First-principles data

Task: estimate the HSE06 result for Nb2 Pd3 Se8 (space group Pbam).
Answer: calculated smallest direct band-gap energy Eg,dir 1.14 eV, crystallographic density Dx 6.12 g/cm^3 and energy above the convex hull of competing phases -40 meV per atom

Q: What does PBEsol give for Np1 O6 Sb1 (space group R-3)?
A: The magnetic moment per atom is 0.00 μB per atom.

Task: estimate the phonons alone in r2SCAN, at 300 K result for K2Cu3S3 (space group P-62m).
Answer: electron MFP at 300 K from r²SCAN 13.1 nm

Task: estimate the PBEsol against the same mixture result for Li6 Pb1 Si1 (space group P4/mmm) (compare: mixture).
Answer: energy above the competing phase assemblage at the GGA-PBEsol level 34 meV per atom

Q: What does r2SCAN, of the electrons alone, at long wavelengths give for Cl2 F1 Sc1 (space group Immm)?
A: The refractive index is 1.710 and the optical anisotropy Δn is 0.254.

Task: estimate the r2SCAN+rVV10 result for As1 Br1 Hg2 (space group Pmma).
Answer: crystallographic density Dx 7.61 g/cm^3 and cohesive energy of the solid 1.74 eV/atom

Q: What does r2SCAN+rVV10 give for H1 Nb1 O6 W1 (space group P1)?
A: The mean atomic volume is 11.6 A^3/atom.

In experiments on Ti2O (hexagonal, P-3m1), the density is 5 g/cm³ (X-ray density).
Q: What does r²SCAN give for Ti2O (space group Pnnm)?
A: The crystallographic density Dx is 5.11 g/cm^3, the energy above the convex hull of competing phases is 12 meV per atom and the N(EF) is 0.30 per eV per atom.

Task: estimate the r2SCAN with independent particles and r2SCAN's gap result for Cd1 La1 O1 Sb1 (space group P4/nmm).
Answer: high-frequency dielectric constant ε∞ in the independent-particle approximation 11.13 and spread in the absorption edge across light polarizations 0.28 eV

Q: What does PBEsol give for Ac1 Al2 Si2 (space group P-3m1)?
A: The magnetic moment per atom is 0.00 μB per atom.

Task: estimate the r²SCAN result for Cd1 Li5 O3 (space group P2/c).
Answer: electron effective mass m* 0.90 m0

Q: What does r2SCAN+rVV10 give for RbKBr2 (space group Fm-3m)?
A: The magnetic moment per atom is 0.00 μB per atom.